Ca3GeS4 in Pmm2, Te substitutional on S (Te_S) (next to 2 Ca and 4 Ge), 1/16 substitution; GW (G₀W₀@r²SCAN); calculated largest gap near EF 1.743 eV; calculated HOMO-LUMO energy gap ΔEHL 1.743 eV